Calculated properties

crystal & case & functional & remark & result \\
\hline
H-passivated Si(100)-(2×1), each dimer atom bonded to one H & reaction Si-H* + HfBr4 → Si-HfBr3* + HBr (ligand exchange on a hydrogen-ended surface), cell cross-section 1.18 nm² parallel to the surface & RPBE//r²SCAN+rVV10 & not checked against measurements & energy of adsorption before reaction, with negative values for bound states 0.52 eV; overall reaction energy, from separated reactants to separated products 1.86 eV; E(adsorbed products) − E(separated reactants), before desorption 2.16 eV; ΔE$_{des}$ of the gaseous product -0.30 eV \\
α-cristobalite SiO2(101) with 4.9 single silanols per nm² & etch step (*CH2)2(*O)SiF + HF(g) → (*CH2)(*O)SiF2 + *CH3 (HF breaking the Si-C back bond; CH2 in place of two of the site's O neighbours), 1.63 nm² cell & RPBE//r²SCAN+rVV10 & not checked against measurements & energy of adsorption before the reaction step (negative if bound) -0.36 eV; reaction energy referenced to the separated reactants -0.28 eV \\